First-principles data

[DFT-HSE06] RuIn3 in #136, +1% biaxial strain in the (110) plane: average volume per atom = 22.6 Å³/atom
[PBEsol+SOC] Ru2PtAl3 in #123, at 5 GPa: calculated band gap = 0.00 eV
[DFT (LDA)] LaLuAsBi in #160: calculated band gap = 0.00 eV
[DFT-PBEsol] Ag2Al in #63: average volume per atom = 16.1 Å³/atom